Simulation summary

[DD-r2SCAN] carbon (Fd-3m, cubic), substitutional F atom (FC), ground-state configuration in each charge state: lowest principal value of the force dipole tensor at defect charge q = 0 (positive when it dilates the crystal) = 17.5 eV, intermediate eigenvalue of the elastic dipole tensor in charge state 0 (positive for lattice expansion) = 17.5 eV, largest principal value of the elastic dipole tensor in charge state 0 (positive for lattice expansion) = 26.5 eV